formula & case & method & remark & reaction energy (from the separated reactants to the separated products) [eV] & reaction energy (from the separated reactants to the adsorbed products, before desorption) [eV] & desorption energy of both gaseous products [eV] \\
\hline
amorphous SiO2 with 4.1 F per nm² & etch step (*O)SiF3 + HF(g) + NH3(g) → *OH + NH3(g) + SiF4(g) (HF breaking the last Si-O back bond, with NH3 as the proton's relay; once the site has reacted with 1 HF), at the Si that starts bonded to F at 1.56, F at 1.57, F at 1.57 and O at 1.61 Å, whose 1.61 Å bond breaks, 1.45 nm² cell & HSE06-D3(BJ)//r2SCAN+rVV10 with a CCSD(T) cluster correction & not checked against measurements; one patch of a glass that a learned potential made; one site of one small amorphous model; the surface is metastable, as it has a lower form & -0.19 & -1.18 & 0.98 \\